AlMo₄Nb [#164] was studied in HSEsol, where its density of states within about 0.2 eV of the Fermi level equals 0.581 states/eV per atom, its shear modulus (Hill average) equals 83.91 GPa, its Young's modulus (Hill average) equals 225.3 GPa, its elastic constant C11 equals 374.1 GPa, its elastic constant C12 equals 203.9 GPa and its elastic constant C13 equals 148.4 GPa.